Crystal  Symmetry  Case  Method  Remark  Result
RuSi  Pm-3m  Na migration by the vacancy mechanism, on Si's site, paired with a vacancy of Si, rich limits set by the pure elements or spontaneous vacancies, ignoring other compounds  r2SCAN  this method missed its lab check; may not be converged with the cell's size; diffusion in real samples may be far faster  activation energy for diffusion including vacancy formation in the ruthenium-rich limit 2.76 eV; activation energy for diffusion including vacancy formation in the silicon-rich limit 3.03 eV
ScAl  Pm-3m  Os migration by the vacancy mechanism, starting from Os on Sc's site and a vacancy of Sc, whose lowest pair has Os moved to Al's site, rich limits set by the pure elements or spontaneous vacancies, ignoring other compounds  r2SCAN  this method missed its lab check; diffusion in real samples may be far faster  activation energy for diffusion including vacancy formation in the scandium-rich limit 2.42 eV; activation energy for diffusion including vacancy formation in the aluminum-rich limit 1.43 eV
cubic AuAl2 (purple plague)  Fm-3m  vacancy-assisted Pd migration, Al-site species + V_Al pair, chemical-potential range cut off by elemental precipitation or spontaneous vacancies, stability against other compounds not imposed  r2SCAN  this method missed its lab check; diffusion in real samples may be far faster  activation energy for diffusion including vacancy formation in the gold-rich limit 1.88 eV; activation energy for diffusion including vacancy formation in the aluminum-rich limit 2.61 eV
cubic Mo3Si (trimolybdenum silicide)  Pm-3n  vacancy-assisted Pd migration, Mo-site species + V_Mo pair, chemical-potential range cut off by elemental precipitation or spontaneous vacancies, stability against other compounds not imposed  optB86b-vdW on r²SCAN geometries  the same calculation in r2SCAN missed its lab check; an upper bound; diffusion in real samples may be far faster  activation energy for diffusion including vacancy formation in the molybdenum-rich limit 3.96 eV; activation energy for diffusion including vacancy formation in the silicon-rich limit 3.55 eV
trigonal Ta2N (ditantalum nitride)  P-31m  vacancy-assisted Be migration, Ta-site species + V_Ta pair, chemical-potential range cut off by elemental precipitation or spontaneous vacancies, stability against other compounds not imposed  r2SCAN  this method missed its lab check; diffusion in real samples may be far faster  activation energy for diffusion including vacancy formation in the tantalum-rich limit 5.37 eV; activation energy for diffusion including vacancy formation in the nitrogen-rich limit 3.83 eV
orthorhombic ZrSi2 (zirconium disilicide)  Cmcm  vacancy-assisted Pt migration, replacing Zr, paired with a vacancy on the Zr sublattice, axis lengths c < a < b, element-rich limits from the pure elements or spontaneous vacancy formation, ignoring other compounds  RPBE on r²SCAN geometries  the same calculation in r2SCAN missed its lab check; diffusion in real samples may be far faster  activation energy for diffusion including vacancy formation in the zirconium-rich limit 6.26 eV; activation energy for diffusion including vacancy formation in the silicon-rich limit 4.59 eV
hexagonal Os (osmium)  P63/mmc  vacancy-assisted Au migration, replacing osmium, with an osmium-site vacancy as its partner  optB86b-vdW on r²SCAN geometries  the same calculation in r2SCAN missed its lab check on differences between solutes  activation energy of diffusion with equilibrium vacancies 5.79 eV; extrinsic diffusion activation energy (fixed vacancy concentration) 2.48 eV
cubic Ni3Si (trinickel silicide)  Pm-3m  vacancy-assisted Sn migration, initial Sn substitution on the Ni sublattice with an Ni vacancy, most stable pair places Sn on a Si site, chemical-potential bounds set by the pure elements or zero vacancy formation energy, no other compounds considered  PBEsol on r²SCAN geometries  the same calculation in r2SCAN missed its lab check; an upper bound; diffusion in real samples may be far faster  activation energy for diffusion including vacancy formation in the nickel-rich limit 2.42 eV; activation energy for diffusion including vacancy formation in the silicon-rich limit 1.72 eV
VN  P-6m2  Fe migration by the vacancy mechanism, on V's site, paired with a vacancy of V, rich limits set by the pure elements or spontaneous vacancies, ignoring other compounds  r2SCAN  this method missed its lab check; diffusion in real samples may be far faster  activation energy for diffusion including vacancy formation in the vanadium-rich limit 6.80 eV; activation energy for diffusion including vacancy formation in the nitrogen-rich limit 4.09 eV
hexagonal Pd2Si (palladium silicide)  P-62m  vacancy-assisted Co migration, Pd-site species + V_Pd pair, chemical-potential range cut off by elemental precipitation or spontaneous vacancies, stability against other compounds not imposed  RPBE on r²SCAN geometries  the same calculation in r2SCAN missed its lab check; a lower path may be missing; diffusion in real samples may be far faster  activation energy for diffusion including vacancy formation in the palladium-rich limit 2.79 eV; activation energy for diffusion including vacancy formation in the silicon-rich limit 1.80 eV
Mo2C  Pbcn  Li migration by the vacancy mechanism, on Mo's site, paired with a vacancy of Mo, axes a < c < b, rich limits set by the pure elements or spontaneous vacancies, ignoring other compounds  RPBE on r²SCAN geometries  the same calculation in r2SCAN missed its lab check; diffusion in real samples may be far faster  activation energy for diffusion including vacancy formation in the molybdenum-rich limit 4.99 eV; activation energy for diffusion including vacancy formation in the carbon-rich limit 4.72 eV
Ni2Al3  P-3m1  La migration by the vacancy mechanism, on Ni's site, paired with a vacancy of Ni, rich limits set by the pure elements or spontaneous vacancies, ignoring other compounds  PBEsol on r²SCAN geometries  the same calculation in r2SCAN missed its lab check; an upper bound; diffusion in real samples may be far faster  activation energy for diffusion including vacancy formation in the nickel-rich limit 4.01 eV; activation energy for diffusion including vacancy formation in the aluminum-rich limit 2.45 eV
tetragonal Al3Ru2  I4/mmm  vacancy-assisted Li migration, Al-site species + V_Al pair, chemical-potential range cut off by elemental precipitation or spontaneous vacancies, stability against other compounds not imposed  PBEsol on r²SCAN geometries  the same calculation in r2SCAN missed its lab check; an upper bound; diffusion in real samples may be far faster  activation energy for diffusion including vacancy formation in the ruthenium-rich limit 2.92 eV; activation energy for diffusion including vacancy formation in the aluminum-rich limit 4.04 eV
hexagonal AlTa2C  P63/mmc  vacancy-assisted Zn migration, replacing aluminum, with an aluminum-site vacancy as its partner  PBEsol on r²SCAN geometries  the same calculation in r2SCAN missed its lab check; diffusion in real samples may be far faster  activation energy for diffusion including the vacancy formation energy relative to bulk aluminum 3.74 eV
cubic Nb (niobium)  Im-3m  vacancy-assisted Ir migration, replacing niobium, with a niobium-site vacancy as its partner  r2SCAN  this method missed its lab check on differences between solutes  activation energy of diffusion with equilibrium vacancies 4.52 eV; extrinsic diffusion activation energy (fixed vacancy concentration) 1.73 eV
TiB2  P6/mmm  In migration by the vacancy mechanism, on Ti's site, paired with a vacancy of Ti, rich limits set by the pure elements or spontaneous vacancies, ignoring other compounds  RPBE on r²SCAN geometries  the same calculation in r2SCAN missed its lab check; may not be converged with the cell's size; diffusion in real samples may be far faster  activation energy for diffusion including vacancy formation in the titanium-rich limit 10.11 eV; activation energy for diffusion including vacancy formation in the boron-rich limit 7.00 eV
hexagonal NbSi2 (niobium disilicide)  P6222  vacancy-assisted Co migration, Si-site species + V_Si pair, chemical-potential range cut off by elemental precipitation or spontaneous vacancies, stability against other compounds not imposed  RPBE on r²SCAN geometries  the same calculation in r2SCAN missed its lab check; diffusion in real samples may be far faster  activation energy for diffusion including vacancy formation in the niobium-rich limit 2.02 eV; activation energy for diffusion including vacancy formation in the silicon-rich limit 2.81 eV
cubic ZrC (zirconium carbide)  Fm-3m  vacancy-assisted Ge migration, Zr-site species + V_Zr pair, chemical-potential range cut off by elemental precipitation or spontaneous vacancies, stability against other compounds not imposed  PBEsol on r²SCAN geometries  the same calculation in r2SCAN missed its lab check; a lower path may be missing; diffusion in real samples may be far faster  activation energy for diffusion including vacancy formation in the zirconium-rich limit 9.30 eV; activation energy for diffusion including vacancy formation in the carbon-rich limit 8.33 eV
hexagonal NbN (niobium nitride)  P-6m2  vacancy-assisted K migration, Nb-site species + V_Nb pair, chemical-potential range cut off by elemental precipitation or spontaneous vacancies, stability against other compounds not imposed  r2SCAN  this method missed its lab check; a structure wasn't relaxed in its final electronic state; diffusion in real samples may be far faster  activation energy for diffusion including vacancy formation in the niobium-rich limit 5.94 eV; activation energy for diffusion including vacancy formation in the nitrogen-rich limit 3.29 eV
cubic Ag (silver)  Fm-3m  vacancy-assisted Os migration, replacing silver, with a silver-site vacancy as its partner  PBEsol on r²SCAN geometries  the same calculation in r2SCAN missed its lab check on differences between solutes  activation energy of diffusion with equilibrium vacancies 2.65 eV; extrinsic diffusion activation energy (fixed vacancy concentration) 1.66 eV
Mo3Al  Pm-3n  Nb migration by the vacancy mechanism, on Mo's site, paired with a vacancy of Mo, rich limits set by the pure elements or spontaneous vacancies, ignoring other compounds  r2SCAN  this method missed its lab check; an upper bound; diffusion in real samples may be far faster  activation energy for diffusion including vacancy formation in the molybdenum-rich limit 6.85 eV; activation energy for diffusion including vacancy formation in the aluminum-rich limit 6.50 eV
V2AlC  P63/mmc  Mg migration by the vacancy mechanism, on Al's site, paired with a vacancy of Al  PBEsol on r²SCAN geometries  the same calculation in r2SCAN missed its lab check; diffusion in real samples may be far faster  activation energy for diffusion including the vacancy formation energy relative to bulk aluminum 3.83 eV
hexagonal MoC (molybdenum monocarbide)  P-6m2  vacancy-assisted Pd migration, Mo-site species + V_Mo pair, chemical-potential range cut off by elemental precipitation or spontaneous vacancies, stability against other compounds not imposed  optB86b-vdW on r²SCAN geometries  the same calculation in r2SCAN missed its lab check; diffusion in real samples may be far faster  activation energy for diffusion including vacancy formation in the molybdenum-rich limit 8.66 eV; activation energy for diffusion including vacancy formation in the carbon-rich limit 8.21 eV
TiSi  Pnma  Pt migration by the vacancy mechanism, on Ti's site, paired with a vacancy of Ti, axes b < c < a, rich limits set by the pure elements or spontaneous vacancies, ignoring other compounds  r2SCAN  this method missed its lab check; diffusion in real samples may be far faster  activation energy for diffusion including vacancy formation in the titanium-rich limit 6.16 eV; activation energy for diffusion including vacancy formation in the silicon-rich limit 4.55 eV